Compound & Space group & Case & Functional & Remark & Result & lab value \\
\hline
SiGe$_7$ & P$\bar{4}$3m & - & GGA-PBEsol & - & aggregate shear-wave velocity V$_S$ 3.156 km/s; Debye temperature from elastic constants 367.9 K & - \\
In$_3$GaTeSe$_3$ & Cm & two-dimensional (2D) nanosheet, 1 layer & PBE+D3(BJ) & - & avg. NN distance r$_{NN}$ 2.614 Å; vertical height h between the lowest and highest atoms 5.412 Å; cell length a 4.046 Å; lattice parameter b 6.990 Å & - \\
indium gallium phosphide (InGa$_2$P$_3$) & Imm2 & - & GGA-PBEsol & - & calculated electronic band gap 1.22 eV & - \\
scandium indium nitride (Sc$_4$InN$_5$) & C2/m & - & GGA-PBEsol & - & effective mass of electrons 0.40 m_0 & - \\
tetragonal germanium oxide & - & (100)-oriented surface, 8.9 Å film & HSE06@PBE & - & calculated electronic band gap 3.87 eV & bulk GeO2 (rutile, P42/mnm): band gap = 4.68 eV \\
W$_2$Mo$_2$STe$_7$ & Pm & two-dimensional (2D) nanosheet, 2 layers & PBE+D3(BJ) & - & DOS near E$_F$ (about ±0.2 eV) 0.316 states/eV per atom & - \\
CuPt-ordered In$_2$PAs & R3m & (11$\bar{2}$0)-oriented surface, 6.3 Å film & PBE+D3(BJ) & doubtful: it includes the strain energy of another functional's geometry & surface energy 0.77 J/m2 & - \\
scheelite hafnium germanate & - & neutral Ge vacancy (V$_\text{Ge}$), 24-atom cell & GGA-PBEsol & - & mean radial displacement of the defect's first coordination shell (positive outward) 0.161 Å; maximum displacement of a host atom from its unrelaxed position 0.183 Å & - \\
Cd$_3$Se$_2$Te & P3m1 & (11$\bar{2}$0)-oriented surface, 6.6 Å film & PET-OMat-S (machine-learned potential) & - & surface energy 0.24 J/m2 & - \\
TiNiGe & Pnma & - & SCAN & - & calculated HOMO-LUMO gap 0.000 eV & - \\
rock-salt yttrium mononitride & Fm$\bar{3}$m & (110)-oriented surface, 6.9 Å film & HSE06@PBE & - & VBM depth below vacuum 3.52 eV & - \\
GaAl6P7 & Cm & neutral Al-on-P antisite (site 7 of 7), 42-atom cell & GGA-PBEsol & - & mean radial displacement of the defect's first coordination shell (positive outward) 0.157 Å; maximum displacement of a host atom from its unrelaxed position 0.258 Å & - \\
InGa3Te2Se2 & P3m1 & - & LDA & - & calculated HOMO-LUMO gap 0.078 eV & - \\
ferroelectric LiNbO3 & R3c & (11-20) surface, 7.7 Å film & GGA-PBEsol & - & avg. NN distance r$_{NN}$ 1.877 Å; vertical distance between the film's topmost and bottommost nuclei 7.943 Å; shortest interatomic distance 1.758 Å & - \\
titanium gallium arsenide (Ti$_2$GaAs$_3$) & P$\bar{6}$m2 & Ge substitutional on As (Ge$_\text{As}$) (next to 3 Ga and 3 Ti), 1 in 12 & GGA-PBEsol & - & substitution energy 0.29 eV & - \\
Al2Ga2PSb3 & Amm2 & neutral P interstitial, 32-atom cell, from the pure elements & GGA-PBEsol & - & E$_f$ 1.45 eV & - \\
IrCo$_4$ intermetallic & C2/m & - & PET-OMat-S (machine-learned potential) & - & lowest Γ-point phonon frequency excluding acoustic modes (imaginary reported as negative) 126.0 cm⁻¹ & - \\
scandium copper indium oxide (ScCu$_2$InO$_4$) & C2/m & (010)-oriented surface, 8.1 Å film & PBEsol+U & - & calculated minimum vertical band gap 1.013 eV & - \\
Cd$_2$SeTe & P3m1 & (11$\bar{2}$0)-oriented surface, 8.9 Å film & r²SCAN & - & electron affinity (EA) 3.86 eV & - \\
Pt$_2$S$_2$SeTe & Pm & Br substitutional on Te (Br$_\text{Te}$), 1 in 4 & PBE+D3(BJ) & - & cell length a 4.989 Å; lattice parameter b 3.702 Å; c 6.465 Å; mean dopant–neighbour distance over the 3 closest atoms 2.673 Å; per-atom volume change ΔV/V$_0$ 0.157 % & - \\
zincite (zinc(II) oxide) & - & (10$\bar{1}$0)-oriented surface, 5.6 Å film & HSE06@PBE & - & calculated electronic band gap 2.99 eV & bulk ZnO (wurtzite, P63mc): band gap = 3.4 eV (300 K) \\
AlBSb$_2$ & P3m1 & Sn substitutional on Sb (Sn$_\text{Sb}$) (next to 1 Al and 3 B), 1 in 18 & GGA-PBEsol & - & substitution energy -0.24 eV & - \\
ZrTiSi4 & F222 & (110) surface, 8.6 Å film & GGA-PBEsol & doubtful: it includes the strain energy of another functional's geometry & surface energy 2.23 J/m2 & - \\
gallium aluminum arsenide (GaAl$_5$As$_6$) & Pmm2 & - & PBE0 & - & calculated electronic band gap 2.83 eV & - \\
tetragonal silicon disulfide & I$\bar{4}$2d & (110)-oriented surface, 17.1 Å film & LDA & - & electron affinity (EA) 4.59 eV & - \\
CoPd intermetallic & P$\bar{6}$m2 & (11$\bar{2}$0)-oriented surface, 6.6 Å film & GGA-PBEsol & - & surface energy 2.12 J/m2 & - \\
magnesium zinc telluride (Mg$_2$Zn$_3$Te$_5$) & Cm & Bi substitutional on Zn (Bi$_\text{Zn}$) (site 3 of 3), 1 in 9 & GGA-PBE & doubtful: it includes the strain energy of another functional's geometry & substitution energy 1.95 eV & - \\
Ga$_2$AlP$_2$As & P3m1 & Si substitutional on P (Si$_\text{P}$) (next to 3 Al and 1 Ga), 1 in 8 & GGA-PBE & doubtful & net spin magnetization integrated over the cell 0.201 μ_B; max. atomic spin moment m$_s$ 0.022 μ_B & - \\
Ga5AlSb6 & Cm & - & r²SCAN & doubtful: the gap is so narrow that the bands may be inverted & effective mass of electrons 0.02 m_0 & - \\
CuI (cuprous iodide) & P3m1 & Se substitutional on I (Se$_\text{I}$) (site 3 of 6), 1 in 18 & PBE+D3(BJ) & - & cell length a 4.065 Å; c 21.10 Å; mean dopant–neighbour distance over the 4 closest atoms 2.392 Å; per-atom volume change ΔV/V$_0$ -1.235 % & - \\
TiVRuC & P-3m1 & neutral Ti vacancy, 32-atom cell, from the pure elements & LDA & doubtful: it includes the strain energy of another functional's geometry & E$_f$ 5.52 eV & - \\
TiBr$_3$ (titanium tribromide) & P$\bar{1}$ & two-dimensional (2D) nanosheet, 1 layer & PBE+D3(BJ) & - & net magnetic moment μ 0.25 Bohr magnetons per atom & - \\